Calculated properties

Calculations on interstitial Zn near the interface of amorphous SiO2 on amorphous InGaZnO4 (model 2) (0.7 Å into the amorphous SiO2 from interface 1, bonded to 4 O at charge +2, bonded to 4 O at charge 0) with TASK (remark: one site in one model; a metastable level in HSE06; includes a wider rearrangement of the stack; not converged with the cell's size; the same calculation in HSE06 missed its lab check) yield a transition level above valence band of amorphous InGaZnO4 (+2/+1) of 1.51 eV and a transition level above valence band of amorphous InGaZnO4 (+1/0) of 1.32 eV.

With HISS, we obtain for C_O near the a-HfO₂/a-InGaZnO₄ interface (distance from interface 1 into the amorphous InGaZnO₄: 3.1 Å) (remark: one site in one model; a metastable level in HSE06; the glass itself may hold the carrier; includes a wider rearrangement of the stack; the same calculation in HSE06 missed its lab check) a transition level above valence band of amorphous InGaZnO4 (+1/0) of 2.84 eV and a transition level above valence band of amorphous InGaZnO4 (-1/-2) of 3.19 eV.

Calculations on substitutional carbon (C_O) with additional hydrogen near the a-Al₂O₃/a-InGaZnO₄ heterointerface (distance from interface 2 into the amorphous InGaZnO₄: 6.3 Å) with HSE06 hybrid DFT (remark: one site in one model; one charge is only metastable; the glass itself may hold the carrier; the passivant doesn't stay bonded at the defect; the defect moves or rebonds away from this site; includes a wider rearrangement of the stack; an unsure charge correction; its depth differs with its charge; this method missed its lab check) yield a transition level above valence band of amorphous InGaZnO4 (+7/+1) of 3.42 eV.